YCo₂AlC in Cmcm, #63
functional: PET-OMat-S (machine-learned potential)
formation energy: -0.42 eV/atom

CrGe₂(0 0 1) slab in Pnma, #62, 4.1 Å film
functional: HSE12
remark: doubtful
work function: 4.39 eV

ScPt₄Au in F-43m, #216
functional: hybrid DFT (HSE06)
volume: 17.0 Å³/atom

NaPoSe₂(1 0 1) slab in I4₁/amd, #141, 10.7 Å film
functional: hybrid DFT (HSE06)
calculated band gap: 0.00 eV

MnSbTe(0 0 1) slab in P2₁/c, #14, 8.9 Å film
functional: DFT-PBEsol
remark: doubtful
calculated band gap: 0.00 eV

Au2Ag3Zn6 in C2/m, (100) surface, 6.2 Å film
functional: SevenNet-l3i5 (machine-learned potential)
surface energy: 0.61 J/m2

ordered NbAs₀.₂₅P₀.₇₅ in Pm, #6, Ge-on-As substitution (Ge(As)) (site 2 of 2), 1 in 4
functional: DFT (r2SCAN)
lattice constant a: 6.730 Å
lattice constant b: 3.382 Å
lattice constant c: 11.99 Å
mean distance from the doped site to its 6 nearest neighbours: 2.614 Å
change in volume per atom: 0.006 %

NaO (sodium peroxide) in Immm, #71, (0 1 0) face, 12.1 Å film
functional: hybrid DFT (HSE06)
calculated smallest direct gap: 2.926 eV

ordered Ga₀.₅Al₀.₅P₀.₂₅As₀.₇₅ in Cm, #8, neutral As vacancy (V(As)) (site 4 of 4), 32-atom cell
functional: DFT (LDA)
remark: doubtful
net spin moment of the cell: 0.000 μB
largest spin moment on one atom: 0.000 μB

La₂Pd₃InGa₄ in C222, #21
functional: v2-sregTM
density of states within about 0.4 eV of the Fermi level: 0.578 states/eV per atom

CuAl₂Se₄ in P-42m, #111, P-on-Se substitution (P(Se)), 1 in 16
functional: DFT-PBEsol
density of states within about 0.4 eV of the Fermi level: 0.418 states/eV per atom

BaRuP(1 0 0) slab in P4/nmm, #129, 6.0 Å film
functional: PET-MAD-S 1.6 (machine-learned potential)
surface energy: 1.05 J/m2